r²SCAN+rVV10 gives KGaTe2 (I-42d) an atomic volume of 35.2 Å3/atom.
r2SCAN meta-GGA predicts that Ba2Si5N8 (Pmn2_1) has a mass density of 4.63 g/cm³, an energy above the convex hull of competing phases of -18 meV/atom and an atomisation energy per atom of 5.74 eV atom⁻¹.
r2SCAN meta-GGA predicts that TbO4N (Aem2) (remark: 4f moments left out) has a magnetic moment of 0.00 μB/atom.
r2SCAN meta-GGA predicts that Zn7Au(O2)8 (P-1) has a formation energy from the elements of -0.69 eV atom⁻¹.
r2SCAN meta-GGA gives the cerium iron silicide CeFeSi (P4/nmm) an atomic volume of 18.9 Å3/atom.
r²SCAN, of the electrons alone, at long wavelengths predicts that the barium scandium aluminum oxide Ba6Sc2Al4O15 (Cc) has a linear birefringence of 0.010 and a real part of the refractive index of 1.930.
r²SCAN+U predicts that the calcium vanadium oxide Ca2VO3 (C2/m) has a formation energy from the elements of -2.89 eV atom⁻¹.
HSE06 hybrid DFT predicts that Cr2ZnMg28CaO32 (Fmmm) (remark: the magnetic order is undecided) has a magnetic moment of 0.00 μB/atom.
DFT (PBEsol) predicts that Ho5Tl4 intermetallic (P6_3/mcm) has an atomic volume of 26.3 Å3/atom.
r²SCAN+rVV10 predicts that NbIn31Te16Se32 (Cm) has a shear modulus of 11 GPa and a modulus of elasticity in tension of 28 GPa.
r²SCAN+rVV10 predicts that PtTe2 (P-3m1) has a mass density of 9.95 g/cm³, an energy above the convex hull of competing phases of -80 meV/atom, an atomisation energy per atom of 4.10 eV atom⁻¹ and a DOS at E_F of 0.41 per eV per atom. Experimentally, PtTe2 (P-3m1) has a density of 9.8 g/cm³ (CdI2 type, single crystal, slightly Pt-deficient, trace S, hydrostatic weighing).
the study of adsorption in HSE06 (starting from r²SCAN's structures) predicts that a (010) slab of potassium sodium aluminum phosphide K2NaAlP2 (Ibam) has an E_ads of CO (HSE06) of -0.15 eV.
the study of a defect in HSE06 (with r²SCAN+rVV10's lattice and size correction) predicts that Sb on Zn's site in CdZn4Te4Se (Imm2) has a depth of the defect donor level from the conduction band edge (HSE06 hybrid functional) of 0.67 eV, a HSE06 defect acceptor level above the VBM of 1.68 eV and a HSE06 ionization energy of the deepest defect level, measured from the nearer band edge of 0.67 eV.
r²SCAN+rVV10 gives the lead lanthanum selenide PbLaSe3 (P2_1/c) a magnetic moment of 0.00 μB/atom.
RPBE predicts that a (0001) slab of zinc iron chromium oxide Zn2FeCr3O8 (R-3m) has a ΔE_H (RPBE) of -0.22 eV.
r2SCAN meta-GGA gives Nb2SiC (P63/mmc) (no spin) a mass density of 6.74 g/cm³, an atomisation energy per atom of 6.90 eV atom⁻¹ and a DOS at E_F of 0.301 per eV per atom.
PBE0 gives Ca3La2Ag3ScF18 (P3) a calculated energy band gap of 5.89 eV.
r2SCAN meta-GGA predicts that chalcopyrite BeSnAs2 (I-42d) has a formation energy from the elements of -0.25 eV atom⁻¹.
r2SCAN meta-GGA predicts that the lithium barium cadmium phosphide Li2Ba4Cd3P6 (Cmcm) has a formation energy from the elements of -0.97 eV atom⁻¹.
r2SCAN meta-GGA gives the (110) surface of Zr3Al3N (Fd-3m) a γ_surf of 1.84 J/m².
r2SCAN meta-GGA gives CeTiGe (I4/mmm) a bulk elastic modulus of 73 GPa.
r²SCAN+U gives the scandium tungsten oxide ScWO4 (P-1) (remark: the magnetic order is undecided) a maximum local moment m_max of 0.40 μB, a magnetization of 0.17 T and a FM stabilisation energy against the most favourable competing order of 0.0 meV per magnetic atom.
r2SCAN meta-GGA gives the mercury zinc selenide HgZn3Se4 (P-43m) a formation energy from the elements of -0.69 eV atom⁻¹.
r2SCAN meta-GGA gives the rubidium nickel gold oxide Rb2NiAuO4 (Amm2) a formation energy from the elements of -1.09 eV atom⁻¹.